First-principles data

## HfNb3C4 (Pm-3m)
DFT (PBE) results
remark: doubtful
excess enthalpy over a mechanical mixture of Fm-3m HfC and Fm-3m NbC: -6.722 meV per atom

## HfNbC2 (P4/mmm, tetragonal)
DFT (PBE) results
remark: doubtful
excess enthalpy over a mechanical mixture of Fm-3m HfC and Fm-3m NbC: -2.577 meV per atom